Calculated properties

[a dielectric-dependent hybrid+SOC] Sr0.5Pb0.5SnO3/Ba0.5Ca0.5SnO3 interface, pseudomorphic on Sr0.5Pb0.5SnO3(001): hole barrier from the first layer into the second = 1.158 eV, computed first layer's gap = 3.290 eV, computed second layer's gap = 3.942 eV
[a dielectric-dependent hybrid+SOC] BaSn0.25Ti0.75O3/PbHfO3 on PbHfO3(001): hole barrier from the first layer into the second = -0.580 eV, computed first layer's gap = 3.362 eV, computed second layer's gap = 3.484 eV
[a dielectric-dependent hybrid+SOC] Sr0.5Pb0.5SnO3/Ba0.5Sr0.5Hf0.75Ti0.25O3 on Ba0.5Sr0.5Hf0.75Ti0.25O3(001): hole barrier from the first layer into the second = 0.611 eV, computed first layer's gap = 3.231 eV, computed second layer's gap = 4.596 eV
[a dielectric-dependent hybrid+SOC] β-Ga2O3/β-Al1.25Ga0.75O3 interface, pseudomorphic on β-Al0.75Ga1.25O3(010) (remark: this method failed a lab check: barrier for holes): hole barrier from the first layer into the second = 0.067 eV
[a dielectric-dependent hybrid+SOC] Ba0.5Ca0.5TiO3/CaHfO3 on SrTiO3(001): hole barrier from the first layer into the second = 0.658 eV, computed first layer's gap = 3.390 eV, computed second layer's gap = 6.712 eV
[HSE06+SOC] AlP0.625Sb0.375/Ge interface, pseudomorphic on Ge(110): hole barrier from the first layer into the second = -0.769 eV, computed first layer's gap = 1.252 eV, computed second layer's gap = 0.716 eV
[a dielectric-dependent hybrid+SOC] LaAl0.5Sc0.5O3/PbTiO3 interface, pseudomorphic on SrTiO3(001): hole barrier from the first layer into the second = -1.267 eV, computed first layer's gap = 6.456 eV, computed second layer's gap = 2.410 eV
[a dielectric-dependent hybrid+SOC] SrZr0.25Ti0.75O3/Na0.5Ag0.5NbO3 interface, pseudomorphic on NdGaO3(001): hole barrier from the first layer into the second = -0.896 eV, computed first layer's gap = 3.825 eV, computed second layer's gap = 2.391 eV
[HSE06+SOC] Ge/Al0.3125Ga0.6875P0.625Sb0.375 interface, pseudomorphic on Ge(110): hole barrier from the first layer into the second = 0.479 eV, computed first layer's gap = 0.716 eV, computed second layer's gap = 1.295 eV
[a dielectric-dependent hybrid+SOC] SrHfO3/KNb0.5Sb0.5O3 on SrHfO3(001): hole barrier from the first layer into the second = -0.347 eV, computed first layer's gap = 6.437 eV, computed second layer's gap = 3.836 eV
[a dielectric-dependent hybrid+SOC] YLuO3/CaZr0.75Ti0.25O3 interface, pseudomorphic on CaZr0.75Ti0.25O3(001): hole barrier from the first layer into the second = 0.808 eV, computed first layer's gap = 6.311 eV, computed second layer's gap = 4.994 eV
[a dielectric-dependent hybrid+SOC] β-Al0.25In0.25Ga1.5O3/β-Al1.5In0.25Ga0.25O3 interface, pseudomorphic on β-Al1.5In0.25Ga0.25O3(010) (remark: this method failed a lab check: barrier for holes): hole barrier from the first layer into the second = 0.262 eV
[HSE06+SOC] MgS/In0.75Al0.25P interface, pseudomorphic on In0.75Al0.25P(110): hole barrier from the first layer into the second = -1.858 eV, computed first layer's gap = 4.241 eV, computed second layer's gap = 1.958 eV
[a dielectric-dependent hybrid+SOC] CaSnO3/CaHf0.75Ge0.25O3 interface, pseudomorphic on CaHf0.75Ge0.25O3(001): hole barrier from the first layer into the second = -0.439 eV, computed first layer's gap = 5.119 eV, computed second layer's gap = 6.507 eV
[HSE06+SOC] AlAs0.6875Sb0.3125/Zn0.4375Mg0.5625Se interface, pseudomorphic on InP(110): hole barrier from the first layer into the second = 1.513 eV, computed first layer's gap = 1.586 eV, computed second layer's gap = 2.787 eV
[a dielectric-dependent hybrid+SOC] LaAl0.75Sc0.25O3/AgTa0.5Nb0.5O3 on LaAl0.75Sc0.25O3(001): hole barrier from the first layer into the second = -0.939 eV, computed first layer's gap = 5.934 eV, computed second layer's gap = 2.474 eV
[a dielectric-dependent hybrid+SOC] β-Al0.75Ga1.25O3/β-Al1.25In0.5Ga0.25O3 interface, pseudomorphic on β-Ga2O3(010) (remark: this method failed a lab check: barrier for holes): hole barrier from the first layer into the second = 0.165 eV
[a dielectric-dependent hybrid+SOC] AgTa0.25Nb0.75O3/SrSnO3 interface, pseudomorphic on AgTa0.25Nb0.75O3(001): hole barrier from the first layer into the second = 1.413 eV, computed first layer's gap = 2.465 eV, computed second layer's gap = 4.663 eV
[HSE06+SOC] In0.0625Al0.625Ga0.3125N/GaN on ZnO(0001) (remark: this method failed a lab check: barrier for holes): hole barrier from the first layer into the second = -0.381 eV
[HSE06+SOC] Zn0.3125Mg0.6875S/AlAs interface, pseudomorphic on GaAs(110): hole barrier from the first layer into the second = -1.854 eV, computed first layer's gap = 3.848 eV, computed second layer's gap = 1.969 eV
[a dielectric-dependent hybrid+SOC] KNb0.75Sb0.25O3/KTaO3 on SrTiO3(001): hole barrier from the first layer into the second = -0.079 eV, computed first layer's gap = 3.339 eV, computed second layer's gap = 3.854 eV
[a dielectric-dependent hybrid+SOC] NaNbO3/BaTiO3 interface, pseudomorphic on KTaO3(001): hole barrier from the first layer into the second = -0.075 eV, computed first layer's gap = 3.147 eV, computed second layer's gap = 3.197 eV
[a dielectric-dependent hybrid+SOC] Ba0.5Pb0.5SnO3/LaLuO3 on Ba0.5Pb0.5SnO3(001): hole barrier from the first layer into the second = -0.436 eV, computed first layer's gap = 3.025 eV, computed second layer's gap = 6.594 eV
[a dielectric-dependent hybrid+SOC] Ba0.5Sr0.5HfO3/BiScO3 interface, pseudomorphic on BaSnO3(001): hole barrier from the first layer into the second = -1.001 eV, computed first layer's gap = 6.001 eV, computed second layer's gap = 3.422 eV
[a dielectric-dependent hybrid+SOC] KNbO3/Sr0.5Pb0.5HfO3 interface, pseudomorphic on KNbO3(001): hole barrier from the first layer into the second = -0.722 eV, computed first layer's gap = 2.889 eV, computed second layer's gap = 3.891 eV
[HSE06+SOC] Al0.1875Ga0.8125N/In0.1875Al0.5Ga0.3125N on GaN(0001) (remark: this method failed a lab check: barrier for holes): hole barrier from the first layer into the second = -0.017 eV
[a dielectric-dependent hybrid+SOC] BaZrO3/SrZr0.75Sn0.25O3 interface, pseudomorphic on SrZr0.75Sn0.25O3(001): hole barrier from the first layer into the second = 0.160 eV, computed first layer's gap = 5.297 eV, computed second layer's gap = 6.239 eV
[HSE06+SOC] MgS0.9375Se0.0625/Si0.09375Ge0.90625 interface, pseudomorphic on GaAs(110): hole barrier from the first layer into the second = -3.155 eV, computed first layer's gap = 4.340 eV, computed second layer's gap = 0.745 eV
[a dielectric-dependent hybrid+SOC] β-Al1.25Ga0.75O3/β-Al0.75Ga1.25O3 interface, pseudomorphic on β-Al1.25In0.25Ga0.5O3(−201) (remark: this method failed a lab check: barrier for holes): hole barrier from the first layer into the second = -0.159 eV
[a dielectric-dependent hybrid+SOC] YInO3/PbHfO3 interface, pseudomorphic on NdScO3(001): hole barrier from the first layer into the second = -0.515 eV, computed first layer's gap = 4.789 eV, computed second layer's gap = 3.099 eV
[HSE06+SOC] InP/Cd0.0625Mg0.9375Se interface, pseudomorphic on InP(110): hole barrier from the first layer into the second = 1.271 eV, computed first layer's gap = 1.384 eV, computed second layer's gap = 3.330 eV
[a dielectric-dependent hybrid+SOC] LaAl0.5Lu0.5O3/AgNbO3 interface, pseudomorphic on BaTiO3(001): hole barrier from the first layer into the second = -0.651 eV, computed first layer's gap = 6.482 eV, computed second layer's gap = 2.238 eV